{"formula": "diamond(110) with an YIr₂ overlayer", "xc": "r2SCAN meta-GGA", "specific interfacial energy [J/m^2]": 4.55}
{"formula": "C2/m TaAs2(10-1) on F-43m YNiSb(110)", "xc": "r2SCAN+rVV10", "remark": "this method failed a lab check: work of separation", "work of separation [J/m^2]": 1.42}
{"formula": "P-3m1 SrZn2P2(0001) on Fd-3m C(110)", "xc": "r2SCAN+rVV10", "shortest interatomic distance across the interface [Å]": 1.95}
{"formula": "tetragonal Hf₃Si₂(111)/cubic La₂O₃(110) Schottky contact", "xc": "r2SCAN+rVV10 with HSE06 band edges", "remark": "this method failed a lab check: a barrier's change between two metals on one substrate", "E_c − E_F at the interface [eV]": 1.02, "E_F − E_v at the interface [eV]": 3.90}
{"formula": "4H-SiC(0001) with a Ho overlayer", "xc": "r2SCAN meta-GGA", "specific interfacial energy [J/m^2]": 0.26}
{"formula": "P42/nmc ZrO2(101) on Fm-3m Ir(111)", "xc": "r2SCAN+rVV10", "remark": "an idealized interface; this method failed its lab check", "reciprocal of the frozen-ion interface capacitance per unit area [m²/F]": -0.3, "EOT adder in the frozen-ion approximation [Å]": -0.1}
{"formula": "amorphous La0.6Be0.4O1.3 on GaSb", "xc": "r2SCAN with hybrid band edges", "remark": "a learned potential made the glass; this method failed its lab check", "conduction-band offset ΔE_c (La₀.₆Be₀.₄O₁.₃ relative to GaSb) [eV]": 2.536, "valence-band offset ΔE_v (hole barrier) [eV]": 2.693}
{"formula": "Pm-3m RuAl(110) on P42/mnm TiO2(110)", "xc": "r2SCAN+rVV10", "remark": "this method failed a lab check: work of separation", "work of separation [J/m^2]": 1.52}
{"formula": "Fm-3m Cs2TeCl6(100) on Fm-3m RbBr(100)", "xc": "r2SCAN+rVV10", "work of separation [J/m^2]": 0.13, "shortest interatomic distance across the interface [Å]": 3.51, "interfacial dipole shift [eV]": -0.31}
{"formula": "Pa-3 ZnSe2(100) on P4/nmm AcOBr(001)", "xc": "r2SCAN+rVV10", "work of separation [J/m^2]": 0.46, "shortest interatomic distance across the interface [Å]": 3.14, "interfacial dipole shift [eV]": -0.19}
{"formula": "cubic CoAl(110) on cubic antiperovskite Ca₃PN(110)", "xc": "r2SCAN+rVV10", "remark": "this method failed a lab check: work of separation", "work of separation [J/m^2]": 1.20}
{"formula": "monolayer WSeS stacked on monolayer MoS₂", "xc": "r2SCAN+rVV10", "interlayer binding energy [meV Å⁻²]": 17.70, "interlayer separation [Å]": 3.389, "dipole-induced potential step at the interface [eV]": -0.018}